DFT results

* MnPtF6 (10-10) surface (R-3), 4.5 Å thick layer: HSE06 (remark: not the ground state) theoretical bandgap 1.16 eV